{"formula": "La (111) bonded to calcite-type MgCO3 (10−14)", "xc": "r2SCAN+rVV10 with HSE06 band edges", "φBn [eV]": 1.42}
{"formula": "film of P63/mmc Ta2AlC (0001) on R-3c Ga2O3 (01-12)", "xc": "r2SCAN+rVV10 with HSE06 band edges", "remark": "this method failed a lab check: a barrier's change between two metals on one substrate", "φBn [eV]": 0.83, "φBp [eV]": 3.80}
{"formula": "film of Fd-3m HfW2 (100) on I-4 Cu2ZnSnS4 (100)", "xc": "r2SCAN+rVV10 with HSE06 band edges", "remark": "this method failed a lab check: a barrier's change between two metals on one substrate", "φBn [eV]": 0.35, "φBp [eV]": 0.98}
{"formula": "interface between ScIr2 and AlGaN2 (0001)", "xc": "r2SCAN with HSE06 band edges", "remark": "this method failed its lab check", "φBn [eV]": 0.72, "φBp [eV]": 3.47}
{"formula": "RuSb on Si(110)", "xc": "r2SCAN with HSE06 band edges", "remark": "this method failed its lab check", "φBn [eV]": 0.46, "φBp [eV]": 0.66}
{"formula": "CoSi on N-terminated diamond(001)", "xc": "r2SCAN with HSE06 band edges", "remark": "this method failed its lab check", "φBn [eV]": 3.06, "φBp [eV]": 2.23}
{"formula": "ZrB2 on Si(001)", "xc": "r2SCAN with HSE06 band edges", "remark": "this method failed its lab check", "φBn [eV]": 0.42, "φBp [eV]": 0.70}
{"formula": "film of Fd-3m LaMg2 (111) on R-3m Ca2Pt3O8 (0001)", "xc": "r2SCAN+rVV10 with HSE06 band edges", "remark": "this method failed a lab check: a barrier's change between two metals on one substrate", "φBn [eV]": 1.49, "φBp [eV]": 1.47}
{"formula": "interface between LuSi and AlN (000-1)", "xc": "r2SCAN with HSE06 band edges", "remark": "this method failed its lab check", "φBn [eV]": 2.53, "φBp [eV]": 3.08}
{"formula": "Pt (111) bonded to zircon-type HfSiO4 (101)", "xc": "r2SCAN+rVV10 with HSE06 band edges", "φBn [eV]": 4.85}
{"formula": "NbPt2 on GaAs(110)", "xc": "r2SCAN with HSE06 band edges", "remark": "this method failed its lab check", "φBn [eV]": 0.66, "φBp [eV]": 0.56}
{"formula": "interface between YPd3 and ZnS (110)", "xc": "r2SCAN with HSE06 band edges", "remark": "this method failed its lab check", "φBn [eV]": 1.56, "φBp [eV]": 1.80}
{"formula": "film of Im-3m Na (110) on Pnma YCrO3 (100)", "xc": "r2SCAN+rVV10 with HSE06 band edges", "remark": "this method failed a lab check: a barrier's change between two metals on one substrate", "φBn [eV]": 1.90, "φBp [eV]": 2.54}
{"formula": "film of P63/mmc ZrNi3 (10-10) on P-4m2 AlGaAs2 (100) [zincblende (110)]", "xc": "r2SCAN+rVV10 with HSE06 band edges", "remark": "this method failed a lab check: a barrier's change between two metals on one substrate", "φBn [eV]": 0.86, "φBp [eV]": 0.89}
{"formula": "Fm-3m ZrN(100) on P63mc CdSe(11-20)", "xc": "r2SCAN+rVV10 with HSE06 band edges", "remark": "this method failed a lab check: a barrier's change between two metals on one substrate", "φBn [eV]": -0.27, "φBp [eV]": 1.72}
{"formula": "interface between ErSb and Ge (111)", "xc": "r2SCAN with HSE06 band edges", "remark": "this method failed its lab check; 4f levels left out", "φBn [eV]": 0.59, "φBp [eV]": 0.06}